Crystal  Symmetry  System  Functional  Remark  Result
ruthenium (Ru)  P6$_{3}$/mmc, hexagonal  interstitial Cl  DFT (PBEsol)  not checked against measurements  relative formation energy of Cl (most stable site = 0) 2.96 eV
Ni$_{2}$Al$_{3}$  P-3m1, trigonal  Cl replacing Al, Al 2d site  RPBE  not checked against measurements  ΔE$_{f}$ relative to the most stable Cl site (Ni-rich limit set by E$_{f}$ = 0 for a native defect) 0.29 eV; ΔE$_{f}$ relative to the most stable Cl site (Al-rich limit set by E$_{f}$ = 0 for a native defect) 1.78 eV; formation energy above that of the most favorable Cl site, for chemical potentials at the middle of their allowed range 1.04 eV
Al$_{5}$W  P6$_{3}$22, hexagonal  off-center Cl on the W site  DFT (PBEsol)  not checked against measurements  ΔE$_{f}$ relative to the most stable Cl site (Al-rich limit set by E$_{f}$ = 0 for a native defect) 0.00 eV; ΔE$_{f}$ relative to the most stable Cl site (W-rich limit set by E$_{f}$ = 0 for a native defect) 1.84 eV; formation energy above that of the most favorable Cl site, for chemical potentials at the middle of their allowed range 0.36 eV
Al4Ca  I4/mmm  off-center Cl on Al's site, the 4e Al site  DFT (PBEsol)  not checked against measurements; a host atom left its site as it relaxed  ΔE$_{f}$ relative to the most stable Cl site (Al-rich limit set by E$_{f}$ = 0 for a native defect) 0.74 eV; ΔE$_{f}$ relative to the most stable Cl site (Ca-rich limit set by E$_{f}$ = 0 for a native defect) 0.00 eV; formation energy above that of the most favorable Cl site, for chemical potentials at the middle of their allowed range 0.00 eV